formula & system & method & remark & result \\
\hline
gaseous (1,5-cyclooctadiene)dimethylplatinum (PtMe2(cod)) & C atom (bonded to 2 H and 2 C; one of 4 alike), isolated-molecule calculation & RPBE ΔSCF on r2SCAN+rVV10 geometries & its lab check passed, but lacked some of these elements & C 1s binding energy (referenced to the vacuum level, calibrated to one measured line) 290.56 eV; XPS chemical shift of C 1s vs. C bonded to 4 H in CH$_{4}$(g) -0.28 eV \\
S solute atom at the Σ3 (111) symmetric tilt grain boundary about [1$\bar{1}$0] in fcc Rh & one segregated atom for every 0.75 nm² of boundary & DFT (r2SCAN) & not checked against measurements; the host has moments that may be an artifact & solute energy at the most stable free-surface site on either side of the fracture, relative to substitutional solution in bulk Rh (negative = segregates) -3.51 eV \\